crystal	functional	result
the gas-phase oxidative addition Ir(CH2CHCH2)(CO)2 + CH3CH2I → Ir(CH2CHCH2)(C2H5)I(CO)2	ωB97X-D3(BJ)	Ir partial charge in the first reactant (Hirshfeld scheme) 0.00 e; second reactant's reacting C–I bond length 2.13 Å; C–I Mayer bond order in the second reactant (reacting bond) 1.03; q(C) (Hirshfeld, reacting atom of reactant 2) -0.08 e
bimolecular oxidative-addition reaction between Ir(CH2CHCH2)(CO)2(g) and HI(g) producing IrH(CH2CHCH2)I(CO)2(g)	ωB97X-D3(BJ)	Ir partial charge in the first reactant (Hirshfeld scheme) 0.00 e; second reactant's reacting I–H bond length 1.61 Å; I–H Mayer bond order in the second reactant (reacting bond) 0.99; Hirshfeld (stockholder) charge of iodine in the second reactant -0.06 e